{"compound": "ordered SnS0.5Se1.5", "space_group": "P1, No. 1", "system": "As at the Se position (site 5 of 6), 1 out of 12", "method": "optPBE-vdW", "remark": "doubtful", "computed largest eigenvalue gap in the neighborhood of the Fermi level [eV]": 0.297}
{"compound": "scandium polonide(11-20) surface", "space_group": "P63/mmc, No. 194", "system": "thickness t = 8.0 Å", "method": "DFT-LDA", "work function Φ [eV]": 3.57}
{"compound": "GeMoSi", "space_group": "P3212, No. 153", "method": "HSE03", "absorption edge at α = 10 μm⁻¹ [eV]": 1.325, "reflectivity R(λ = 589 nm) [%]": 55.90, "optical constant n at 193 nm": 2.672, "extinction coefficient κ (λ = 193 nm)": 3.712}
{"compound": "Ca2In3MgZn8", "space_group": "P-4m2, No. 115", "method": "DFT (PBEsol)", "remark": "doubtful", "DOS near E_F (about ±0.4 eV) [states/eV per atom]": 0.382}
{"compound": "Au2Sc2Zn3", "space_group": "C2/m, No. 12", "method": "r2SCAN+rVV10", "DOS near E_F (about ±0.2 eV) [states/eV per atom]": 0.485}
{"compound": "PRhSe", "space_group": "P213, No. 198", "method": "PBEsol+DMFT", "highest long-lived on-site d-electron moment in the paramagnetic (PM) phase [Bohr magnetons]": 0.000, "highest instantaneous on-site magnetic moment of the d electrons [Bohr magnetons]": 1.175}
{"compound": "Ag2HgS2Se2Sn", "space_group": "P1, No. 1", "method": "DFT (PBEsol)", "heat of formation [eV/atom]": -0.21}
{"compound": "Si3Y5", "space_group": "Fmmm, No. 69", "method": "HSE06 hybrid DFT", "DOS near E_F (about ±0.4 eV) [states/eV per atom]": 0.814}
{"compound": "AuCa2Sr", "space_group": "Pnma, No. 62", "method": "r2SCAN meta-GGA", "atomic volume [A^3/atom]": 35.7}
{"compound": "Ti3Fe4P4", "space_group": "Immm", "system": "Mo substituting for Ti (6-fold site), 1 in 9", "method": "DFT (PBEsol)", "energy of substitution [eV]": 1.55}
{"compound": "InSbTe2", "space_group": "P21/m", "system": "sheet, 1 layer", "method": "DFT-LDA", "remark": "doubtful: it includes the strain energy of another functional's geometry", "heat of formation [eV/atom]": -0.05}
{"compound": "FeCoNi3", "space_group": "Cmcm", "method": "DFT (PBEsol)", "atomic volume [A^3/atom]": 10.5}
{"compound": "BCoRh2Sc", "space_group": "P4/mmm, No. 123", "system": "neutral Rh on the B site, 30-atom supercell, elemental reference states", "method": "MACE-MPA-0 (machine-learned potential)", "ΔE_f [eV]": 2.72}
{"compound": "ClIPb(100) surface", "space_group": "P4/nmm, No. 129", "system": "thickness t = 7.1 Å", "method": "HSE06 hybrid DFT", "surface energy γ [J m⁻²]": 0.08}
{"compound": "C2Hf3N5Ti4", "space_group": "R3m, No. 160", "method": "r2SCAN+SOC", "remark": "doubtful: it includes the strain energy of another functional's geometry", "heat of formation [eV/atom]": -1.68}
{"compound": "F16Rb6S2Zr3", "space_group": "P1, No. 1", "system": "distant pair", "method": "r2SCANh", "remark": "doubtful: it includes the strain energy of another functional's geometry", "E_int of the pair (< 0 for attraction) [eV]": -2.900}